Calculated properties

crystal  functional  remark  Γ_hop per path in the easiest direction at 25 °C [s⁻¹]  Γ_hop per path in the easiest direction at 100 °C [s⁻¹]  Γ_hop per path in the easiest direction at 250 °C [s⁻¹]  Γ_hop per path in the easiest direction at 400 °C [s⁻¹]
a single Al adatom on Cu(100) under 3% of biaxial compression  transition-state theory on r2SCAN+rVV10  not checked against measurements  8400  510000  5.5e+07  7.4e+08